{"compound": "ZnSnN2 (zinc tin nitride)", "space_group": "P2_1/c, No. 14", "method": "rev-vdW-DF2", "volume per atom [Å³ per atom]": 14.4}
{"compound": "TiNbAl6", "space_group": "Cmme", "system": "at 4 GPa", "method": "MACE-MPA-0 (machine-learned potential)", "volume per atom [Å³ per atom]": 15.1}
{"compound": "ordered Sn0.5Ge0.4375Si0.0625", "space_group": "P3m1, No. 156", "system": "(11-20) biaxial strain, ε = +1.5%", "method": "DFT-PBEsol", "volume per atom [Å³ per atom]": 28.9}
{"compound": "TaTiCo6", "space_group": "Pmm2, No. 25", "system": "(001) biaxial strain, ε = -2%", "method": "DFT-r2SCAN", "remark": "doubtful", "volume per atom [Å³ per atom]": 11.8}